DFT results

compound  space group  system  functional  first-shell H bond distance (max.) [angstrom]  change in cell volume [%]
C$_{4}$H$_{5}$N$_{3}$O$_{5}$  P-1  P = 2 GPa  r2SCAN+D3(BJ)  1.074  -8.559